Calculated properties

Zr2SiGeTeSe in Pmm2 was studied in r2SCAN meta-GGA, where its density equals 6.377 g/cm³, its mean distance to the nearest neighbour equals 2.755 Å, its mean distance from Si to its 8 nearest neighbours equals 2.715 Å and its mean distance from Ge to its 8 nearest neighbours equals 2.715 Å.
ScAgNa2Cl6 in R-3 was studied in r2SCAN meta-GGA, where its density equals 2.796 g/cm³, its mean distance to the nearest neighbour equals 2.572 Å, its lattice constant a equals 6.887 Å, its lattice constant c equals 17.85 Å, its mean distance from Na to its 6 nearest neighbours equals 2.836 Å and its mean distance from Ag to its 6 nearest neighbours equals 2.754 Å.
GaRuMg2 in Imm2 was studied in r2SCAN meta-GGA, where its density equals 5.706 g/cm³, its mean distance to the nearest neighbour equals 2.642 Å, its lattice constant a equals 3.367 Å, its lattice constant b equals 4.335 Å, its lattice constant c equals 8.750 Å and its mean distance from the Ga site to its 14 nearest neighbours equals 2.937 Å.
Within HSE06 hybrid DFT, RbKPdBr2Cl2 in P2/m is found to have a density of 3.192 g/cm³, a mean distance to the nearest neighbour of 2.649 Å, a lattice constant a of 7.297 Å, a lattice constant b of 4.382 Å, a lattice constant c of 7.543 Å and a β of the conventional cell of 95.27 °.
Within r2SCAN meta-GGA, K3Na2AgTe3 in Amm2 is found to have a density of 3.765 g/cm³, a mean distance to the nearest neighbour of 3.182 Å, a lattice constant a of 5.103 Å, a lattice constant b of 14.37 Å, a lattice constant c of 7.865 Å and a mean distance from Na to its 12 nearest neighbours of 3.596 Å.
CuRu2W in Pmmm was studied in r2SCAN meta-GGA, where its density equals 13.60 g/cm³, its mean distance to the nearest neighbour equals 2.603 Å, its lattice constant a equals 3.109 Å, its lattice constant b equals 3.111 Å, its lattice constant c equals 5.674 Å and its mean distance from the Ru site to its 12 nearest neighbours equals 2.736 Å.
Within r2SCAN meta-GGA, InSr3 in P4/mmm is found to have a density of 3.495 g/cm³, a mean distance to the nearest neighbour of 3.663 Å, a lattice constant a of 4.120 Å, a lattice constant c of 10.57 Å and a mean distance from the In site to its 8 nearest neighbours of 3.511 Å.
ScLaSe2 in R-3m was studied in DFT (PBEsol), where its density equals 6.121 g/cm³, its mean distance to the nearest neighbour equals 2.790 Å, its lattice constant a equals 3.975 Å, its lattice constant c equals 20.33 Å and its mean distance from the La site to its 6 nearest neighbours equals 2.997 Å.
Within DFT (PBEsol), AgCaO2 in C2/m is found to have a density of 5.687 g/cm³, a mean distance to the nearest neighbour of 2.148 Å, a lattice constant a of 6.785 Å, a lattice constant b of 9.155 Å, a lattice constant c of 3.384 Å and a β of the conventional cell of 91.22 °.
Ba2STe in P4/mmm was studied in HSE06 hybrid DFT, where its density equals 4.670 g/cm³, its mean distance to the nearest neighbour equals 3.379 Å, its lattice constant a equals 4.778 Å, its lattice constant c equals 6.765 Å and its shortest distance from Ba to another atom equals 3.379 Å.
Within r2SCAN meta-GGA, Li3PS4 in I-42m is found to have a density of 1.913 g/cm³, a mean distance to the nearest neighbour of 2.201 Å, a lattice constant a of 5.566 Å, a lattice constant c of 10.09 Å and a mean distance from the S site to its 4 nearest neighbours of 2.350 Å.
In2Al2N3As in Cmm2 was studied in r2SCAN meta-GGA, where its density equals 5.396 g/cm³, its mean distance to the nearest neighbour equals 2.057 Å, its lattice constant a equals 6.836 Å, its lattice constant b equals 7.180 Å, its lattice constant c equals 5.022 Å and its mean distance from the In site to its 4 nearest neighbours equals 2.293 Å.